Relaxed structures from a DFT study of Mo on Al's site in AlN (P63mc)

They can include metastable forms, forms that only their symmetry keeps from distorting, and reference structures, such as a clean host or a free molecule. Many lattices were held, and may come from another functional. Learned potentials proposed many of the starting structures, and made any amorphous part.

A supercell with the defect (79 Al, 1 Mo and 80 N atoms, charge -1), relaxed in HSE06:
160
Lattice="-12.4285 0 0 6.2142 -5.3817 9.9579 -1.5536 13.4542 0" pbc="T T T"
Al -3.109 1.793 -0.001
Al -4.666 4.484 0.003
Al -1.55 4.485 0.008
Al -3.107 7.138 0.014
Al -12.44 7.182 0.007
Al -9.321 7.178 0.003
Al -6.203 7.183 0.006
Al -10.876 9.864 0.002
Al -7.767 9.865 0.002
Al -4.693 9.886 0.012
Al -1.522 9.885 0.013
Al -3.107 12.545 0.006
Al -12.428 12.56 -0.001
Al -6.215 12.562 -0.001
N -10.85 -0.859 1.899
N -7.769 -0.893 1.896
N -4.684 -0.857 1.899
N -1.553 -0.898 1.909
N -9.314 1.806 1.894
N -6.229 1.794 1.895
N -3.108 1.792 1.901
N 0.009 1.785 1.902
N -4.685 4.443 1.902
N -1.53 4.443 1.905
N -10.872 4.482 1.901
N -7.77 4.487 1.897
N -3.106 6.912 1.862
N -9.322 7.172 1.906
N -6.212 7.176 1.91
N -0.001 7.174 1.911
N -10.842 9.866 1.9
N -7.8 9.868 1.901
N -4.877 9.997 1.862
N -1.335 9.996 1.863
Mo -3.107 8.966 2.013
Al -10.859 0.911 2.492
Al -7.772 0.895 2.486
Al -4.672 0.915 2.489
Al -1.553 0.898 2.488
Al -9.318 3.593 2.488
Al -6.23 3.576 2.492
Al -3.107 3.587 2.487
Al 0.013 3.571 2.494
Al -4.68 6.229 2.513
Al -1.534 6.229 2.515
Al -10.875 6.276 2.492
Al -7.767 6.278 2.491
Al -9.321 8.968 2.497
Al -6.258 8.977 2.515
Al 0.045 8.975 2.516
Al -10.874 11.659 2.484
Al -7.768 11.663 2.484
Al -4.692 11.704 2.513
Al -1.521 11.703 2.512
N -9.32 -1.794 4.389
N -6.215 -1.791 4.39
N -3.113 -1.774 4.405
N 0.005 -1.774 4.404
N -7.771 0.898 4.39
N -4.664 0.904 4.391
N -1.554 0.902 4.389
N 1.561 0.903 4.394
N -9.32 3.589 4.388
N -6.222 3.585 4.394
N -3.108 3.586 4.39
N 0.007 3.584 4.395
N -7.77 6.276 4.393
N -4.673 6.265 4.403
N -1.541 6.265 4.404
N 1.556 6.275 4.394
N -9.321 8.97 4.398
N -6.23 8.966 4.406
N -3.108 8.969 4.365
N 0.016 8.965 4.406
Al -3.107 7.202 4.931
Al -4.637 9.854 4.931
Al -1.578 9.854 4.931
Al -7.769 -0.898 4.976
Al -4.665 -0.892 4.985
Al -1.553 -0.894 4.983
Al 1.559 -0.895 4.984
Al -9.319 1.8 4.987
Al -6.217 1.794 4.98
Al -3.108 1.794 4.98
Al 0.002 1.791 4.979
Al -7.771 4.485 4.987
Al -4.662 4.48 4.984
Al -1.553 4.48 4.984
Al 1.558 4.483 4.987
Al -9.321 7.177 4.979
Al -6.214 7.175 4.983
Al -0.001 7.175 4.984
Al -7.77 9.869 4.988
Al 1.555 9.869 4.989
N -6.218 -3.585 6.886
N -3.11 -3.584 6.863
N 0.002 -3.585 6.862
N 3.111 -3.585 6.888
N -7.768 -0.898 6.876
N -4.666 -0.893 6.885
N -1.554 -0.892 6.883
N 1.559 -0.896 6.88
N -6.213 1.792 6.873
N -3.108 1.792 6.881
N -0.001 1.791 6.873
N 3.109 1.8 6.887
N -7.772 4.483 6.886
N -4.66 4.479 6.879
N -1.554 4.48 6.88
N 1.559 4.482 6.886
N -9.321 7.178 6.874
N -6.214 7.175 6.88
N -3.107 7.17 6.864
N 0.001 7.175 6.88
Al -3.107 8.969 7.437
Al -6.216 -1.793 7.472
Al -3.108 -1.797 7.457
Al 0.001 -1.798 7.457
Al 3.108 -1.791 7.474
Al -7.764 0.897 7.467
Al -4.663 0.9 7.475
Al -1.552 0.899 7.474
Al 1.551 0.897 7.468
Al -6.213 3.585 7.467
Al -3.107 3.587 7.472
Al -0.001 3.584 7.467
Al 3.108 3.589 7.506
Al -7.768 6.283 7.468
Al -4.656 6.279 7.459
Al -1.558 6.28 7.46
Al 1.555 6.283 7.467
Al -6.208 8.973 7.458
Al -0.006 8.973 7.458
Al 3.107 8.968 7.476
N -4.657 -4.48 9.361
N -1.555 -4.485 9.353
N 1.551 -4.478 9.362
N 4.661 -4.486 9.376
N -6.212 -1.797 9.37
N -3.107 -1.791 9.363
N -0.003 -1.795 9.361
N 3.108 -1.791 9.375
N -4.662 0.9 9.375
N -1.552 0.901 9.374
N 1.54 0.888 9.352
N 4.675 0.886 9.352
N -6.202 3.581 9.352
N -3.107 3.587 9.367
N -0.013 3.582 9.351
N 3.107 3.589 9.409
N -7.767 6.296 9.353
N -4.661 6.277 9.366
N -1.554 6.279 9.366
N 1.552 6.296 9.352
Al -3.104 -3.586 9.947
Al -0.005 -3.588 9.948
Al -6.211 -3.592 9.956
Al -4.661 -0.896 9.955
Al -1.552 -0.895 9.951
Al -3.108 7.176 9.951
